* 211 MAX phase Zr$_2$CAl (10-10) surface, t$_{film}$ = 11.4 Å: PBE (remark: doubtful: it includes the strain energy of another functional's geometry) surface energy σ 2.30 J/m2
* orthorhombic MnCoNi$_2$B$_2$ (manganese cobalt nickel boride) (space group Fmm2, #42), (110) surface plane, t$_{film}$ = 7.2 Å: PBEsol surface energy σ 2.77 J/m2